Simulation summary

compound; space group; system; functional; H···F distance to the nearest acceptor that the O–H bond points toward [Å]; O···F distance to the nearest acceptor that the O–H bond points toward [Å]; O–H···F bond angle for the closest acceptor that O–H points towards [deg]
InGaZnO4 (IGZO); P2/m; H interstitial next to a F interstitial, Ga and Zn ordered in rows, charge 0, C1 symmetry, atom: the defect's H, with 1 O as neighbours; DFT (r2SCAN); 1.98; 2.24; 92